| Formula | Space group | System | Theory | Remark | Result |
|---|---|---|---|---|---|
| amorphous SiO$_{2}$ with 4.1 OH/nm² | - | band of the rock of CH3 bonded to Si (the higher in wavenumber of 2 such; 2 modes per cell) at the reacting site after the step O-H* + SiMe3(OEt) → O-SiMe2(OEt)* + CH4, 1.5 nm² supercell | GGA-PBEsol | not checked against measurements; one small patch, and a learned potential made the glass; the product may have lower forms | IR intensity per cell from the dynamic dipole normal to the surface 52 km/mol |
| gas-phase abstraction W((CH3)3CN)2(N(CH3)2)2 + OH → W(CH3C(CH2)(CH3)N)((CH3)3CN)(N(CH3)2)2 + H2O | - | - | PBE0-D3(BJ)//ωB97X-D3(BJ) | the same calculation in ωB97M-V missed its lab check on transition metals' reaction enthalpies | enthalpy of reaction at 298 K -63.2 kJ mol⁻¹ |
| clean Si$_{0.5}$Ge$_{0.5}$(100)-p(2×2) surface with buckled dimers | - | one impact of a neutral 50 eV Ar atom, incident at 30° from the normal, on a line that passes 1.60 Å from Ge 1.5 Å below the top and 0.75 Å from Ge 2.9 Å below the top, slab at 0 K, depths below the host's highest atom, negative above it | r2SCAN molecular dynamics | one trajectory, not a mean | shortest projectile–atom distance in the 26.8 fs snapshot 1.74 Å; shortest projectile–atom distance in the 31.3 fs snapshot 1.43 Å; shortest projectile–atom distance in the 49 fs snapshot 2.60 Å; shortest projectile–atom distance in the 72 fs snapshot 2.14 Å; shortest projectile–atom distance in the 103.2 fs snapshot 2.71 Å; shortest projectile–atom distance in the 125.8 fs snapshot 4.07 Å |
| initially bare GaAs(110), after adsorbing 0.7 HBr per nm² | - | removal of one surface atom as GaBr(g), 1.35 nm² cell | rev-vdW-DF2//r2SCAN+rVV10 | not checked against measurements; an upper bound | energy cost of removal at the easiest site found, with any ligands abstracted from the surface 2.10 eV |
| ceria (CeO$_{2}$) | - | Pt at the Ce position, using elemental reference phases for the atomic chemical potentials | rev-vdW-DF2 with HSE06 band edges | not checked against measurements | formation energy for E$_{F}$ in the middle of the band gap 11.16 eV; most stable charge state with the Fermi level at midgap 0.00 e |
| HI(ads) on Ru(0001) with an initial acetylacetonate coverage of 2.5 per nm² | - | 1.59 nm² cell, acac: acetylacetonate | rev-vdW-DF2 | an adsorbed state may be short-lived; only a state on top of the layer, and a chemisorbed one may have been missed | length of the I–H bond in the adsorbed state 1.69 Å |
| amorphous Si3N4 with 4.3 NH2 and 4.3 NH per nm² | - | C atom (in C11H20O2; bonded to O and 2 C, and to N of the surface) of reacted 2,2,6,6-tetramethyl-3,5-heptanedione (enol) (inserted into a surface Si-N bond), coverage 0.43 per nm² | r2SCAN ΔSCF on r2SCAN+rVV10 geometries | its lab check passed, but had no case like this; one small patch, and a learned potential made the glass; the surface is metastable, as it has a lower form; other products may be lower | C 1s BE (vs. E$_{vac}$ of the adsorbate-free surface, one-point calibration to experiment) 291.18 eV |
| diamond cubic silicon | - | complex formed by a Ga substitutional and a S substitutional, ground-state configuration in each charge state | DD-r2SCAN | - | (0/+) charge transition level above the VBM 0.87 eV; dε(+1/0)/dP, referenced to the VBM -5 meV/GPa; pressure coefficient of E$_{C}$ − ε(+1/0) -12 meV/GPa |
| VN (vanadium nitride) | P$\bar{6}$m2, no. 187 | vacancy-mediated Ir diffusion, replacing nitrogen, with a nitrogen-site vacancy as its partner | r²SCAN | this method missed its lab check; may not be converged with the cell's size; an upper bound | extrinsic diffusion activation energy (fixed vacancy concentration) 2.32 eV |
| initially pristine α-MoO$_{3}$(010) with HCl adsorbed at 7.0 nm⁻² | - | surface unit cell of 1.29 nm² | rev-vdW-DF2//r2SCAN+rVV10 | a rebuilt layer, which a real surface needn't reach; the slab may be too thin | shift of the vacuum level from the unmodified surface, relative to the potential deep in the slab -0.68 eV |
| amorphous indium-zinc oxide (1:2 In:Zn) | - | H atom (neighbours Zn at 1.71 Å (which has 3 O), In at 2.04 Å (4 O), In at 2.13 Å (5 O); nearest O at 2.66 and 2.67 Å) at an O vacancy holding one H (charge -1; as H on metal; the missing O was bonded to 3 In and 2 Zn; nearest metals In at 1.8 Å, Zn at 2.1 Å, In at 2.3 Å, In at 2.8 Å and Zn at 2.9 Å) | r²SCAN | such values missed their lab check, which had only other elements; a learned potential made the glass; it may ionize in a larger cell; metals trap two of the electrons, and in HSE06 such forms are almost never as stable as charge +1; the sign means little, as η is near 1 | C_Q(²H) 0.041 MHz; η$_{Q}$ 0.91 |
| cubic indium phosphide | F$\bar{4}$3m, no. 216 | complex formed by C at the P position and a P-on-In antisite defect, defect charge of -1 | r²SCAN | - | P Bader charge (one atom, 5.4 Å from the defect center) -0.83 e |